DFT results

Within HSE06, the Ti-Co compound Ti2Co in I4/mmm (uniaxial strain ε = -1.2% along [110]) is found to have a magnetic moment of 0.18 μ_B/atom. V4C2InSn in P-6m2 was studied in HSE06, where its softest optical mode frequency at q = 0 (negative if unstable) equals 74.50 cm^-1. the In-Sn compound In7Sn2 in P-31m was studied in PBEsol, where its ΔEf equals 0.01 eV per atom. Sr2AlNbO6 in C2/m was studied in SevenNet-0 (machine-learned potential), where its average volume per atom equals 12.2 Å3/atom.